When ReYbSi2O7 in C2 is calculated with r²SCAN, the E_f is -2.65 eV atom⁻¹.